amorphous InGaZnO4 (a-InGaZnO4), O atom (bonded to 2 In and 1 Zn; 2.91 Å from the defect) at an O vacancy holding two H (charge +2; as one H on metal and a hydroxyl; the missing O was bonded to 1 Ga and 3 Zn; nearest metals Zn at 1.8 Å, Zn at 1.9 Å, Zn at 2.7 Å, Ga at 3.1 Å and In at 3.4 Å); DFT (r2SCAN) (remark: not checked against measurements; a learned potential made the glass; without the cell's charged background, about 0.2 eV higher per unit of positive charge; with the core hole its sign may differ); initial-state ΔBE(O 1s) vs. the O mean in the defect-free film -0.34 eV; O 1s binding energy shift without final-state effects, relative to the same atom in the absence of the defect 0.01 eV